First-principles data

[DFT-r2SCAN] rhombohedral Li5NaSb2 (space group R3m, #160): calculated E_g = 1.08 eV
[r²SCAN+rVV10] hexagonal CuSe (space group P-6m2, #187): density = 6.04 g/cm^3, cohesive energy of the solid = 3.58 eV per atom, N(E_F) = 0.28 per eV per atom; vs expt.: CuSe (P63/mmc): cohesive energy = 603 kJ/mol, or 3.12 eV per atom (heats of formation); CuSe (klockmannite, P63/mmc): density = 6.12 g/cm³ (from lattice constants, X-ray)
[DFT-PBEsol] NaSrPtH6 (space group F-43m): density = 5.10 g/cm^3, N(E_F) = 0.13 per eV per atom
[DFT-HSE06] tetragonal O4SZn (space group I-4, #82): calculated direct gap E_g^dir = 7.23 eV